DFT results

crystal & system & functional & remark & ¹⁷O quadrupole coupling C_Q (eQV_zz/h) [MHz] \\
\hline
a-InGaZnO$_{4}$ & O atom (bonded to 1 In, 1 Ga and 2 Zn; 3.83 Å from the defect) at interstitial H (charge -1; as H on metal; nearest metals Ga at 1.8 Å, In at 2.0 Å, Zn at 2.3 Å, Ga at 2.9 Å and In at 3.2 Å) & HSE06 on r2SCAN geometries & such values missed their lab check; a learned potential made the glass; usually not the lowest form at this charge; includes a lasting rearrangement of the glass & 1.31 \\